Within scalar-relativistic MP2, the F–Y pair (neutral atoms, isolated) (lowest electronic state found, relative to the separate atoms) (remark: not checked against measurements) is found to have an interaction energy (0.15 Å apart) of 11525.7 eV, an interaction energy (0.2 Å apart) of 6776.4 eV, an interaction energy (0.25 Å apart) of 4280.3 eV, an interaction energy (0.3 Å apart) of 2806.8 eV, an interaction energy (0.35 Å apart) of 1909.2 eV and an interaction energy (0.4 Å apart) of 1346.0 eV.

Within scalar-relativistic MP2, the Mg–Mn pair (neutral atoms, isolated) (lowest electronic state found, relative to the separate atoms) (remark: not checked against measurements) is found to have an interaction energy (0.15 Å apart) of 10315.1 eV, an interaction energy (0.2 Å apart) of 5877.6 eV, an interaction energy (0.25 Å apart) of 3707.8 eV, an interaction energy (0.3 Å apart) of 2522.2 eV, an interaction energy (0.35 Å apart) of 1713.0 eV and an interaction energy (0.4 Å apart) of 1184.3 eV.

Within scalar-relativistic CCSD(T), the S–Rb pair (neutral atoms, isolated) (lowest electronic state found, relative to the separate atoms) (remark: not checked against measurements) is found to have an interaction energy (0.2 Å apart) of 10961.9 eV, an interaction energy (0.25 Å apart) of 6726.5 eV, an interaction energy (0.3 Å apart) of 4380.1 eV, an interaction energy (0.35 Å apart) of 3016.3 eV, an interaction energy (0.4 Å apart) of 2178.1 eV and an interaction energy (0.45 Å apart) of 1609.8 eV.

Within scalar-relativistic PBE0, an isolated pair of neutral Tc and Te atoms (lowest electronic state found, relative to the separate atoms) (remark: not checked against measurements) is found to have an interaction energy (0.35 Å apart) of 8615.7 eV, an interaction energy (0.4 Å apart) of 5927.8 eV, an interaction energy (0.45 Å apart) of 4268.9 eV, an interaction energy (0.5 Å apart) of 3176.0 eV, an interaction energy (0.6 Å apart) of 1820.7 eV and an interaction energy (0.7 Å apart) of 1048.8 eV.

Within scalar-relativistic LDA, an isolated pair of neutral Re and Pt atoms (lowest electronic state found, relative to the separate atoms) (remark: not checked against measurements; lacks spin-orbit coupling, which matters here) is found to have an interaction energy (1.1 Å apart) of 181.9 eV, an interaction energy (1.2 Å apart) of 110.1 eV, an interaction energy (1.3 Å apart) of 65.71 eV, an interaction energy (1.4 Å apart) of 38.15 eV, an interaction energy (1.5 Å apart) of 21.05 eV and an interaction energy (1.6 Å apart) of 10.49 eV.

Within scalar-relativistic LDA, the Kr–Au pair (neutral atoms, isolated) (lowest electronic state found, relative to the separate atoms) (remark: not checked against measurements) is found to have an interaction energy (1.4 Å apart) of 39.56 eV, an interaction energy (1.5 Å apart) of 25.49 eV, an interaction energy (1.6 Å apart) of 16.29 eV, an interaction energy (1.8 Å apart) of 6.371 eV, an interaction energy (2 Å apart) of 2.244 eV and an interaction energy (2.2 Å apart) of 0.601 eV.

Within scalar-relativistic ωB97M-V, the Rh–W pair (neutral atoms, isolated) (lowest electronic state found, relative to the separate atoms) (remark: not checked against measurements; lacks spin-orbit coupling, which matters here) is found to have an interaction energy (1.8 Å apart) of -0.853 eV and an interaction energy (2 Å apart) of -2.679 eV.

an isolated pair of neutral Ge and Lu atoms (lowest electronic state found, relative to the separate atoms) was studied in scalar-relativistic MP2 (remark: not checked against measurements), where its interaction energy (1.6 Å apart) equals 11.16 eV, its interaction energy (1.8 Å apart) equals 3.746 eV, its interaction energy (2 Å apart) equals 0.520 eV, its interaction energy (2.2 Å apart) equals -1.054 eV and its interaction energy (2.4 Å apart) equals -2.161 eV.

an isolated pair of neutral S and Zr atoms (lowest electronic state found, relative to the separate atoms) was studied in scalar-relativistic LDA (remark: not checked against measurements), where its interaction energy (1.1 Å apart) equals 71.03 eV, its interaction energy (1.2 Å apart) equals 44.65 eV, its interaction energy (1.3 Å apart) equals 27.76 eV, its interaction energy (1.4 Å apart) equals 15.81 eV, its interaction energy (1.5 Å apart) equals 7.348 eV and its interaction energy (1.6 Å apart) equals 1.651 eV.

the Sc–Hg pair (neutral atoms, isolated) (lowest electronic state found, relative to the separate atoms) was studied in scalar-relativistic r2SCAN (remark: not checked against measurements), where its interaction energy (1.3 Å apart) equals 49.57 eV, its interaction energy (1.4 Å apart) equals 33.81 eV, its interaction energy (1.5 Å apart) equals 23.39 eV, its interaction energy (1.6 Å apart) equals 16.13 eV, its interaction energy (1.8 Å apart) equals 7.569 eV and its interaction energy (2 Å apart) equals 3.378 eV.

the Na–Ar pair (neutral atoms, isolated) (lowest electronic state found, relative to the separate atoms) was studied in scalar-relativistic Hartree-Fock (remark: not checked against measurements), where its interaction energy (0.4 Å apart) equals 968.3 eV, its interaction energy (0.45 Å apart) equals 736.6 eV, its interaction energy (0.5 Å apart) equals 547.9 eV, its interaction energy (0.6 Å apart) equals 309.2 eV, its interaction energy (0.7 Å apart) equals 186.0 eV and its interaction energy (0.8 Å apart) equals 119.7 eV.

Within scalar-relativistic PBE0, the Be–Cu pair (neutral atoms, isolated) (lowest electronic state found, relative to the separate atoms) (remark: not checked against measurements) is found to have an interaction energy (0.1 Å apart) of 8265.6 eV, an interaction energy (0.125 Å apart) of 5763.6 eV, an interaction energy (0.15 Å apart) of 4199.7 eV, an interaction energy (0.2 Å apart) of 2401.8 eV, an interaction energy (0.25 Å apart) of 1471.8 eV and an interaction energy (0.3 Å apart) of 956.7 eV.

Within scalar-relativistic PBE0, the F–Ge pair (neutral atoms, isolated) (lowest electronic state found, relative to the separate atoms) (remark: not checked against measurements) is found to have an interaction energy (0.15 Å apart) of 9670.1 eV, an interaction energy (0.2 Å apart) of 5527.9 eV, an interaction energy (0.25 Å apart) of 3523.7 eV, an interaction energy (0.3 Å apart) of 2347.7 eV, an interaction energy (0.35 Å apart) of 1583.4 eV and an interaction energy (0.4 Å apart) of 1098.1 eV.

Within scalar-relativistic LDA, an isolated pair of neutral Sb and Ba atoms (lowest electronic state found, relative to the separate atoms) (remark: not checked against measurements) is found to have an interaction energy (2.4 Å apart) of -0.872 eV and an interaction energy (2.6 Å apart) of -1.872 eV.

Within scalar-relativistic Hartree-Fock, an isolated pair of neutral Ga and Te atoms (lowest electronic state found, relative to the separate atoms) (remark: not checked against measurements) is found to have an interaction energy (0.3 Å apart) of 9738.3 eV, an interaction energy (0.35 Å apart) of 6564.2 eV, an interaction energy (0.45 Å apart) of 3274.1 eV, an interaction energy (0.5 Å apart) of 2340.3 eV, an interaction energy (0.6 Å apart) of 1297.2 eV and an interaction energy (0.7 Å apart) of 776.2 eV.

an isolated pair of neutral Cr and La atoms (lowest electronic state found, relative to the separate atoms) was studied in scalar-relativistic r2SCAN (remark: not checked against measurements; r2SCAN's free La atom has a configuration that isn't the lowest in CCSD(T)), where its interaction energy (1.6 Å apart) equals 6.371 eV, its interaction energy (1.8 Å apart) equals 0.806 eV, its interaction energy (2 Å apart) equals -0.927 eV and its interaction energy (2.2 Å apart) equals -1.303 eV.